DFT results

1. low-density a-InGaZnO₄ (ρ = 4.75 g/cm³), O atom (bonded to 1 Ga and 2 Zn; 3.78 Å from the defect) at interstitial H (charge +1; as a hydroxyl; nearest metals Zn at 2.4 Å, Zn at 2.4 Å, Ga at 2.7 Å, In at 2.9 Å and Zn at 3.4 Å): DFT (r2SCAN) (remark: such values missed their lab check; a learned potential made the glass) ¹⁷O NMR quadrupolar coupling parameter C_Q 4.10 MHz, quadrupolar asymmetry parameter η_Q 0.45
2. In-Ga-Zn oxide (amorphous, 1:3:2 metal atomic ratio), O atom (bonded to 1 In and 3 Zn; 3.30 Å from the defect) at an O vacancy (charge +2; the missing O was bonded to 1 In, 1 Ga and 1 Zn; nearest metals Zn at 2.4 Å, In at 2.9 Å, Ga at 3.2 Å, Ga at 3.3 Å and Ga at 3.4 Å): LAK on r2SCAN geometries (remark: such values missed their lab check; a learned potential made the glass) ¹⁷O NMR quadrupolar coupling parameter C_Q -1.93 MHz
3. non-crystalline In₂O₃, O atom (bonded to 4 In at 2.17 to 2.49 Å), quenched, defect-free, sample ID 2: LAK on r2SCAN geometries (remark: such values missed their lab check; a learned potential made the glass) ¹⁷O NMR quadrupolar coupling parameter C_Q 1.37 MHz
4. amorphous In-Ga-Zn oxide (In:Ga:Zn = 1:1:2), O atom (bonded to 2 Ga and 1 Zn at 1.79 to 1.94 Å), defect-free, quenched sample 6: LAK on r2SCAN geometries (remark: such values missed their lab check; a learned potential made the glass) ¹⁷O NMR quadrupolar coupling parameter C_Q 4.99 MHz
5. amorphous In-Ga-Zn oxide (In:Ga:Zn = 1:2:1), O atom (bonded to 1 In, 1 Ga and 1 Zn; 3.40 Å from the defect) at an O vacancy (charge +2; the missing O was bonded to 2 In and 1 Ga; nearest metals In at 2.4 Å, Ga at 2.6 Å, Ga at 2.8 Å, In at 3.0 Å and Ga at 3.2 Å): DFT (r2SCAN) (remark: such values missed their lab check; a learned potential made the glass) ¹⁷O NMR quadrupolar coupling parameter C_Q 5.63 MHz, quadrupolar asymmetry parameter η_Q 0.35
6. In-Ga-Zn oxide (amorphous, 5:1:3 metal atomic ratio), O atom (bonded to 1 In and 3 Zn; 3.77 Å from the defect) at an O vacancy holding one H (charge -1; as H on metal; the missing O was bonded to 2 In, 1 Ga and 1 Zn; nearest metals Ga at 2.0 Å, In at 2.2 Å, In at 2.2 Å, Zn at 2.3 Å and In at 3.4 Å): LAK on r2SCAN geometries (remark: such values missed their lab check; a learned potential made the glass; it may ionize in a larger cell; metals trap two of the electrons, and in HSE06 such forms are almost never as stable as charge +1) ¹⁷O NMR quadrupolar coupling parameter C_Q 2.91 MHz
7. In-Ga-Zn oxide (amorphous, 3:1:1 metal atomic ratio), O atom (neighbours Ga at 1.93 Å (which has 5 O), Zn at 1.96 Å (4 O), Zn at 2.02 Å (4 O), In at 2.20 Å (4 O); 3.29 Å from the defect) at an O vacancy holding one H (charge -1; as H on metal; the missing O was bonded to 3 In; nearest metals In at 1.8 Å, In at 2.0 Å, In at 2.5 Å, Zn at 2.6 Å and In at 3.6 Å): LAK on r2SCAN geometries (remark: such values missed their lab check; a learned potential made the glass; metals trap two of the electrons, and in HSE06 such forms are almost never as stable as charge +1) ¹⁷O NMR quadrupolar coupling parameter C_Q -2.94 MHz, quadrupolar asymmetry parameter η_Q 0.13
8. In-Ga-Zn oxide (amorphous, 5:1:6 metal atomic ratio), O atom (bonded to 2 In, 1 Ga and 1 Zn; 3.78 Å from the defect) at interstitial H (charge -1; as a hydroxyl; nearest metals Zn at 2.4 Å, Zn at 2.5 Å, In at 2.6 Å, In at 2.6 Å and In at 3.1 Å): HSE06 on r2SCAN geometries (remark: such values missed their lab check; a learned potential made the glass; it may ionize in a larger cell; metals trap two of the electrons, and in HSE06 such forms are almost never as stable as charge +1; includes a lasting rearrangement of the glass) ¹⁷O NMR quadrupolar coupling parameter C_Q 3.98 MHz
9. amorphous InGaO_x (In/Ga = 1/1), O atom (bonded to 1 In and 2 Ga; 3.63 Å from the defect) at interstitial H (charge -1; as H on metal; nearest metals In at 1.8 Å, Ga at 2.3 Å, Ga at 2.9 Å, In at 3.0 Å and Ga at 3.2 Å): HSE06 on r2SCAN geometries (remark: such values missed their lab check; a learned potential made the glass; usually not the lowest form at this charge) ¹⁷O NMR quadrupolar coupling parameter C_Q 7.08 MHz
10. In-Ga-Zn oxide (amorphous, 3:1:2 metal atomic ratio), O atom (bonded to 2 In and 1 Ga; 2.91 Å from the defect) at an O vacancy holding one H (charge -1; as H on metal; the missing O was bonded to 4 In; nearest metals In at 1.9 Å, In at 2.0 Å, In at 2.3 Å, In at 2.3 Å and Ga at 3.5 Å): LAK on r2SCAN geometries (remark: such values missed their lab check; a learned potential made the glass; metals trap two of the electrons, and in HSE06 such forms are almost never as stable as charge +1) ¹⁷O NMR quadrupolar coupling parameter C_Q 4.94 MHz
11. amorphous GaZnO_x (Ga/Zn = 2/1), O atom (bonded to 2 Ga and 1 Zn; 2.62 Å from the defect) at an O vacancy holding one H (charge +1; as H on metal; the missing O was bonded to 2 Ga and 1 Zn; nearest metals Ga at 1.8 Å, Zn at 2.2 Å, Ga at 2.8 Å, Ga at 3.1 Å and Ga at 3.3 Å): DFT (r2SCAN) (remark: such values missed their lab check; a learned potential made the glass) ¹⁷O NMR quadrupolar coupling parameter C_Q 4.64 MHz, quadrupolar asymmetry parameter η_Q 0.74